Simulation summary

According to HISS, Sn2Ge9Si [Cm] has a calculated largest eigenvalue gap in the neighborhood of the Fermi level of 0.330 eV and a calculated highest occupied to lowest unoccupied eigenvalue gap of 0.330 eV.